{"formula": "gas-phase proton-transfer reaction SiH2Cl2 + CH3SH → SiH2ClSCH3 + HCl", "xc": "transition-state theory with Eckart tunneling on PW6B95-D3(BJ)//ωB97X-D3(BJ)", "remark": "the same calculation in ωB97M-V missed its lab check on rates; part of the path wasn't followed, so the barrier may be higher", "log10 k at 100 °C (high-pressure limit, k in cm³ molecule⁻¹ s⁻¹)": -27.2, "log10 k at 200 °C (high-pressure limit, k in cm³ molecule⁻¹ s⁻¹)": -24.5, "log10 k at 300 °C (high-pressure limit, k in cm³ molecule⁻¹ s⁻¹)": -22.6, "log10 k at 400 °C (high-pressure limit, k in cm³ molecule⁻¹ s⁻¹)": -21.3}
{"formula": "gas-phase proton-transfer reaction B(CH3)(OCH3)2 + CH3OH → B(OCH3)3 + CH4", "xc": "transition-state theory with Eckart tunneling on ωB97M-V//ωB97X-D3(BJ)", "remark": "this method missed its lab check on rates", "log10 k at 100 °C (high-pressure limit, k in cm³ molecule⁻¹ s⁻¹)": -33.6, "log10 k at 200 °C (high-pressure limit, k in cm³ molecule⁻¹ s⁻¹)": -29.8, "log10 k at 300 °C (high-pressure limit, k in cm³ molecule⁻¹ s⁻¹)": -27.2, "log10 k at 400 °C (high-pressure limit, k in cm³ molecule⁻¹ s⁻¹)": -25.3}
{"formula": "the gas-phase oxidative addition Ir(hfac)(CO) + H2O → IrH(hfac)(OH)(CO)", "case": "hfac: hexafluoroacetylacetonate", "xc": "transition-state theory with Eckart tunneling on r2SCAN-D4//ωB97X-D3(BJ)", "remark": "the same calculation in ωB97M-V missed its lab check on rates; overstated, as the saddle lies below the reactants; may be far slower at low pressure", "log10 k at 100 °C (high-pressure limit, k in cm³ molecule⁻¹ s⁻¹)": -9.3, "log10 k at 200 °C (high-pressure limit, k in cm³ molecule⁻¹ s⁻¹)": -9.2, "log10 k at 300 °C (high-pressure limit, k in cm³ molecule⁻¹ s⁻¹)": -9.2, "log10 k at 400 °C (high-pressure limit, k in cm³ molecule⁻¹ s⁻¹)": -9.2}
{"formula": "ligand redistribution SnHCl3(g) + SiH4(g) → SnH2Cl2(g) + SiH3Cl(g)", "xc": "transition-state theory with Eckart tunneling on CCSD(T)//ωB97X-D3(BJ)", "remark": "not checked against measurements; its basis overbinds saddles with such heavy atoms, so the barrier is probably too low", "log10 k at 100 °C (high-pressure limit, k in cm³ molecule⁻¹ s⁻¹)": -33.8, "log10 k at 200 °C (high-pressure limit, k in cm³ molecule⁻¹ s⁻¹)": -29.4, "log10 k at 300 °C (high-pressure limit, k in cm³ molecule⁻¹ s⁻¹)": -26.5, "log10 k at 400 °C (high-pressure limit, k in cm³ molecule⁻¹ s⁻¹)": -24.4}